Computed values

Experimentally, Pd (Fm-3m) has a work function of 4.97 eV (after 1000 h outgassing at 900 K, photoelectric). face-centered cubic Pd(311) (5.8 Å thick film) was studied in r²SCAN+SOC, where its work function Φ equals 4.91 eV.
Within GGA-PBEsol, Cu4 Ga1 Pt1(11-20) in P-3m1 (6.2 Å thick film) is found to have a work function Φ of 4.94 eV.
Within rev-vdW-DF2, a free-standing 2D crystal of Re1 S5 Se1 W2 in Cm (1-layer-thick film) (remark: doubtful) is found to have a work function Φ of 4.28 eV.
B4 Ta1 V1(11-20) in P6/mmm (4.6 Å thick film) was studied in HSE12s, where its work function Φ equals 5.27 eV.
Within HSE, a (100)-oriented film of O1 Pd1 Sc3 (thickness ≈ 9 Å, indices referred to the ordered cell, Lu substituted for the outermost Sc) is found to have a work function Φ of 2.74 eV.
Within mBEEF, Ag1 Al3 Ga4(010) in C2/m (5.8 Å thick film) (remark: doubtful: the cells may differ in a second way, such as a distortion that only some of them made, so their differences needn't come from the stated change) is found to have a work function Φ of 4.42 eV.
Within GAM, the neutral Se vacancy in a sheet of Mo1 S5 Se1 Ta2 (supercell of 36 atoms) (remark: doubtful) is found to have a work function Φ of 5.44 eV.
Ge3 Si1 Ti1 W1(100) in C2 (6.3 Å thick film) was studied in HSE, where its work function Φ equals 4.51 eV.
The (110) surface of Fe3Co3Pt2Ni2 in P4mm (3.9 Å film) was studied in r²SCAN, where its work function Φ equals 4.97 eV.
Within GGA-PBEsol, In2 Pt1 Sc1(001) in Cmcm (11.4 Å thick film) is found to have a work function Φ of 4.02 eV.
Ag2 O2 Pd1(010) in Immm (6.7 Å thick film) was studied in GGA-PBEsol, where its work function Φ equals 5.06 eV.
Within HSEsol, the (100) surface of Np2Ni2In in P4/mbm (3.5 Å film) (remark: not the ground state) is found to have a work function Φ of 2.73 eV.
A (001)-oriented film of Bi1 Mg4 Pd1 (thickness ≈ 10 Å, indices referred to the ordered cell, In substituted for the outermost Mg) was studied in HSE, where its work function Φ equals 3.89 eV.
Within r²SCAN, a (001)-oriented film of Sc5 Si2 Te2 (thickness ≈ 11 Å, indices referred to the ordered cell, La substituted for the outermost Sc) is found to have a work function Φ of 2.31 eV.
Al2 Nb1 Pt3(110) in P4/mmm (8.0 Å thick film) was studied in EV93, where its work function Φ equals 4.12 eV.
As substituting for Ge in a sheet of GeSbTe3 (14.3% As) was studied in AM05, where its work function Φ equals 4.84 eV.